DFT results

ωB97M-V/C-PCM//B3LYP-D4 with no outer waters predicts that [Sn(H<sub>3</sub>SiO<sub>4</sub>)(H<sub>2</sub>O)<sub>4</sub>]⁺(aq) + H<sub>3</sub>SiO<sub>4</sub>⁻(aq) ⇌ [Sn(H<sub>3</sub>SiO<sub>4</sub>)<sub>2</sub>(H<sub>2</sub>O)<sub>2</sub>](aq) + 2 H<sub>2</sub>O (ligand, in any protonation state: silicate) (remark: the same calculation in ωB97M-V/SMD missed its lab check) has a binding constant expressed as log10 K at 25 °C of 20.1.
ωB97M-V/C-PCM//B3LYP-D4 with no outer waters predicts that the aqueous equilibrium [Hg(C2H7NO)(H2O)3]²⁺ + C2H7NO ⇌ [Hg(C2H7NO)2]²⁺ + 3 H2O (ligand, in any protonation state: ethanolamine) (remark: the same calculation in ωB97M-V/SMD missed its lab check) has a binding constant expressed as log10 K at 25 °C of 14.7.